{"compound": "iridium cobalt silicide IrCo3Si4", "space_group": "R3", "system": "-1% axial strain in the [0001] direction", "method": "PBE", "strain energy [meV atom⁻¹]": 1.098, "tension-positive uniaxial stress [GPa]": -3.009}
{"compound": "Ir4Ni4Ge3Si5", "space_group": "Pm", "system": "[100], [001] shear strain component = +5.4%", "method": "PET-OMat-S (machine-learned potential)", "strain energy [meV atom⁻¹]": 12.24, "shearing stress (τ) [GPa]": 5.130}
{"compound": "RuIr intermetallic", "space_group": "P-6m2", "system": "(0001)-plane biaxial strain: -3.6%", "method": "PBEsol", "remark": "doubtful", "strain energy [meV atom⁻¹]": 92.84}
{"compound": "MgZnO2", "space_group": "C2/m", "system": "+3% uniaxial strain along [010], other dimensions held", "method": "MACE-MPA-0 (machine-learned potential)", "strain energy [meV atom⁻¹]": 7.653, "tension-positive uniaxial stress [GPa]": 7.895}
{"compound": "In5NAs4", "space_group": "R3m", "system": "[0001], [1-100] shear strain component = +6.75%", "method": "PET-OMat-S (machine-learned potential)", "strain energy [meV atom⁻¹]": 8.045, "shearing stress (τ) [GPa]": 1.380}
{"compound": "K3Li3PAs", "space_group": "R3m", "system": "+1.6% biaxial strain in the (0001) plane, other dimensions held", "method": "PBEsol", "strain energy [meV atom⁻¹]": 1.358, "half-trace of the in-plane stress tensor (compression negative) [GPa]": 0.599}
{"compound": "TiTaNbCo9 intermetallic", "space_group": "Amm2", "system": "-4.5% axial strain in the [001] direction", "method": "PET-OMat-S (machine-learned potential)", "strain energy [meV atom⁻¹]": 25.50, "tension-positive uniaxial stress [GPa]": -15.83}
{"compound": "indium sodium oxide InNaO", "space_group": "P4/mmm", "system": "(001)-plane biaxial strain: +1.5%", "method": "CHGNet 0.3.0 (machine-learned potential)", "strain energy [meV atom⁻¹]": 1.588, "half-trace of the in-plane stress tensor (compression negative) [GPa]": 0.929}
{"compound": "Ge2SnSe2Te", "space_group": "Imm2", "system": "[001], [100] shear strain component = +3%", "method": "PBEsol", "strain energy [meV atom⁻¹]": 3.381, "shearing stress (τ) [GPa]": 1.526}
{"compound": "lanthanum manganese silicide LaMnSi2", "space_group": "Cmcm", "system": "(100)-plane biaxial strain: +3.6%", "method": "SevenNet-l3i5 (machine-learned potential)", "strain energy [meV atom⁻¹]": 20.85, "half-trace of the in-plane stress tensor (compression negative) [GPa]": 4.667}
{"compound": "GeSi9C2", "space_group": "P3m1", "system": "(0001) biaxial strain, ε_∥ = +2.25%, ε_⊥ = 0", "method": "PET-MAD-S 1.6 (machine-learned potential)", "strain energy [meV atom⁻¹]": 11.51, "half-trace of the in-plane stress tensor (compression negative) [GPa]": 4.556}
{"compound": "Nb8CN7", "space_group": "C2/m", "system": "uniaxial strain ∥ [100]: +1%, transverse dimensions constant", "method": "PET-OMAD-S (machine-learned potential)", "strain energy [meV atom⁻¹]": 1.621, "tension-positive uniaxial stress [GPa]": 4.903}
{"compound": "TaMoCo3Ni3 intermetallic", "space_group": "Pm", "system": "(001)-plane biaxial strain: -0.75%", "method": "PET-OMat-S (machine-learned potential)", "strain energy [meV atom⁻¹]": 1.904, "half-trace of the in-plane stress tensor (compression negative) [GPa]": -3.312}
{"compound": "alpha-SnSe", "space_group": "Pnma", "system": "(100)-plane biaxial strain: -2.4%", "method": "rev-vdW-DF2", "strain energy [meV atom⁻¹]": 9.175, "half-trace of the in-plane stress tensor (compression negative) [GPa]": -2.338}
{"compound": "tungsten molybdenum nitride WMoN2", "space_group": "Cc", "system": "(001)-plane biaxial strain: -2%", "method": "SevenNet-0 (machine-learned potential)", "strain energy [meV atom⁻¹]": 18.56, "half-trace of the in-plane stress tensor (compression negative) [GPa]": -14.90}
{"compound": "SrAl4O7", "space_group": "C2/c", "system": "-3.6% uniaxial strain along [100]", "method": "rigid-ion Morse (force field)", "strain energy [meV atom⁻¹]": 6.019, "tension-positive uniaxial stress [GPa]": -4.320}
{"compound": "hexagonal LiO", "system": "(0001)-plane biaxial strain: -0.75%", "method": "PET-OMat-S (machine-learned potential)", "strain energy [meV atom⁻¹]": 0.660, "half-trace of the in-plane stress tensor (compression negative) [GPa]": -1.746}
{"compound": "antiperovskite Ca3PbO", "system": "-1% axial strain in the [110] direction", "method": "PBEsol", "strain energy [meV atom⁻¹]": 0.783, "tension-positive uniaxial stress [GPa]": -1.153}
{"compound": "Fe6PtPd5", "space_group": "P4/mmm", "system": "-0.8% uniaxial strain along [100]", "method": "EAM (force field)", "strain energy [meV atom⁻¹]": 0.402, "tension-positive uniaxial stress [GPa]": -1.212}
{"compound": "hcp Mg", "system": "uniaxial strain ∥ [11-20]: +2.25%, transverse dimensions constant", "method": "LDA", "remark": "doubtful", "strain energy [meV atom⁻¹]": 1.357}
{"compound": "Ge3Si8C", "space_group": "Cm", "system": "-3% axial strain in the [100] direction", "method": "PET-OMAD-S (machine-learned potential)", "strain energy [meV atom⁻¹]": 4.786, "tension-positive uniaxial stress [GPa]": -2.557}
{"compound": "NaHSeO4", "space_group": "P21/c", "system": "+2.4% axial strain in the [001] direction", "method": "SevenNet-0+D3(BJ) (machine-learned potential)", "strain energy [meV atom⁻¹]": 0.704, "tension-positive uniaxial stress [GPa]": 0.716}
{"compound": "LuScSi2O7", "space_group": "C2", "system": "-1.5% biaxial strain in the (001) plane", "method": "MACE-MPA-0 (machine-learned potential)", "strain energy [meV atom⁻¹]": 4.034, "half-trace of the in-plane stress tensor (compression negative) [GPa]": -3.542}
{"compound": "epsilon-InSe", "space_group": "P-6m2", "system": "+2% biaxial strain in the (0001) plane", "method": "CHGNet 0.3.0+D3(BJ) (machine-learned potential)", "strain energy [meV atom⁻¹]": 2.534, "half-trace of the in-plane stress tensor (compression negative) [GPa]": 0.586}
{"compound": "WMoIr2Co4 intermetallic", "space_group": "Amm2", "system": "[001], [100] shear strain component = +1.2%", "method": "PET-OMat-S (machine-learned potential)", "strain energy [meV atom⁻¹]": 0.715, "shearing stress (τ) [GPa]": 1.475}
{"compound": "Pt6ZnSn intermetallic", "space_group": "P4/mmm", "system": "+1.2% axial strain in the [001] direction", "method": "PET-OMat-S (machine-learned potential)", "strain energy [meV atom⁻¹]": 0.636, "tension-positive uniaxial stress [GPa]": 1.107}
{"compound": "tungsten molybdenum sulfide WMoS4", "space_group": "P-6m2", "system": "(0001)-plane biaxial strain: +1.5%", "method": "PBE+D3(BJ)", "strain energy [meV atom⁻¹]": 6.927, "half-trace of the in-plane stress tensor (compression negative) [GPa]": 4.153}
{"compound": "Pb3ZrTi2O9", "space_group": "Pm", "system": "-1.5% uniaxial strain along [010], other dimensions held", "method": "MACE-MPA-0+D3(BJ) (machine-learned potential)", "strain energy [meV atom⁻¹]": 2.032, "tension-positive uniaxial stress [GPa]": -3.258}
{"compound": "GeSi11", "space_group": "P-4m2", "system": "+2.4% biaxial strain in the (001) plane", "method": "GFN1-xTB (tight binding)", "strain energy [meV atom⁻¹]": 9.755, "half-trace of the in-plane stress tensor (compression negative) [GPa]": 2.842}
{"compound": "NbSeI2", "system": "sheet, -1.2% biaxial strain in its plane", "method": "PET-MAD-S 1.6 (machine-learned potential)", "strain energy [meV atom⁻¹]": 2.338, "average in-plane stress (tensile positive) [N/m]": -0.662}
{"compound": "Ta2O5", "space_group": "Cmmm", "system": "-1.6% uniaxial strain along [001]", "method": "PET-OMat-S+D3(BJ) (machine-learned potential)", "strain energy [meV atom⁻¹]": 8.112, "tension-positive uniaxial stress [GPa]": -11.78}
{"compound": "Co2SiO4", "space_group": "Fd-3m", "system": "-2% axial strain in the [001] direction", "method": "MACE-MPA-0 (machine-learned potential)", "strain energy [meV atom⁻¹]": 2.113, "tension-positive uniaxial stress [GPa]": -3.420}